- As substitution for Si at the Si-terminated NiSi2(111) ∥ O-terminated α-quartz SiO2(0001) CSL interface, lowest-energy site, one solute atom per 0.88 nm², 7:4 surface unit cell match, twist angle 19.1°, SiO2 strain 2.4% and 2.4%: r²SCAN (remark: an idealized interface, with no sites tried inside the SiO2; the partner has distorted) shortest As-Ni distance from the solute 2.36 Å, shortest As-Si distance from the solute 2.79 Å, Bader charge of the As solute -0.10 e, Voronoi volume of the As solute 23.1 Å³